r2SCAN meta-GGA run on Sr₅BiAs₂ in I4/mcm, neutral Sr vacancy (4-fold site), 32-atom cell finished: density of states within about 0.4 eV of the Fermi level = 0.258 states/eV per atom
DFT (PBEsol) run on Ta₃V₂N₅ in P6̄m2, O atom occupying a N lattice site (site 1 of 3), 1 in 20 finished: density of states within about 0.4 eV of the Fermi level = 0.130 states/eV per atom
vdW-DF-C09 run on Rh₂PdZn₉ in P4/mmm finished: density of states within about 0.4 eV of the Fermi level = 0.384 states/eV per atom
r2SCAN meta-GGA run on Sr₂Mg₄Sn₃Bi in P4̄m2, neutral Sn vacancy (5-fold site), 30-atom cell (remark: doubtful) finished: density of states within about 0.4 eV of the Fermi level = 0.281 states/eV per atom
BLYP run on CaMgIn in P31m finished: density of states within about 0.4 eV of the Fermi level = 0.607 states/eV per atom
DFT (PBEsol) run on Sc4WRu5 in P4/mmm, neutral W-on-Ru antisite (site 1 of 3), 40-atom cell finished: density of states within about 0.4 eV of the Fermi level = 0.690 states/eV per atom
MS-B86bl run on AuAg₅In₂ in Pbam, Cd atom occupying an Ag lattice site (site 3 of 3), 1 in 20 finished: density of states within about 0.4 eV of the Fermi level = 0.280 states/eV per atom
DFT (PBEsol) run on Pt9Sn2Sb in P4/mmm, neutral Sn interstitial, 24-atom cell finished: density of states within about 0.4 eV of the Fermi level = 0.582 states/eV per atom